DFT results

Compound  System  Theory  Remark  E$_{form}$ per atom (vs. bulk metal) [eV]  Cluster binding energy per atom with respect to atoms in vacuum (> 0 if bound) [eV]
adsorbed Ir cluster of size n = 4 on an isolated MoS$_{2}$ monolayer with a 1/16 fraction of S vacancies in its top S plane  lowest-energy structure found, unreacted with the surface  GGA-PBEsol  the same calculation in r2SCAN+rVV10 missed its lab check  2.01  6.36
2-atom Rh cluster on bare Si0.5Ge0.5(100), with buckled dimers (p(2×2))  lowest energy found, reactions with the surface allowed  rev-vdW-DF2  the same calculation in r2SCAN+rVV10 missed its lab check; an atom lies within the surface; it reacts with the surface, and a lower structure may well be missing  0.41  5.70